First-principles data

Q: What does r2SCAN meta-GGA give for the 14 O atoms (those within 4 Å of the defect) at an O vacancy holding one H (charge -1; as H on metal; the missing O was bonded to 2 In, 1 Ga and 1 Zn; nearest metals Zn at 2.0 Å, In at 2.2 Å, In at 2.3 Å, Ga at 2.5 Å and Ga at 3.3 Å) in a-InGaZnO (In:Ga:Zn = 4:1:1) (remark: not checked against measurements; a learned potential made the glass; it may ionize in a larger cell; metals trap two of the electrons, and in HSE06 such forms are almost never as stable as charge +1; without the cell's charged background, about 0.2 eV higher per unit of positive charge)?
A: The average initial-state O 1s core-level binding energy shift relative to the same atoms in the defect-free structure is -0.08 eV.

Task: estimate the rev-vdW-DF2 result for an ordered monolayer of the phosphonic acid C4H11O3P (R-PO(OH)2 → RPO3H* + H*, R = butyl, H* on a surface anion) on bare rutile GeO2(110) (4.2 molecules per nm², 3 per cell) (remark: this kind of calculation missed its lab check; sensitive to the slab's thickness; not every molecule is bonded to the surface; protons moved, so the layer isn't quite the equation's product).
Answer: monolayer height, measured from the uncoated surface's highest atom to the molecules' highest atom with H omitted 5.7 angstrom